[GGA-PBEsol] ScAlN2 in P4/mmm, (110) face, 8.6 Å thin film: mean nearest-neighbour distance = 2.067 angstrom, film thickness t from the outermost nuclear positions = 6.551 angstrom, minimum interatomic distance = 1.974 angstrom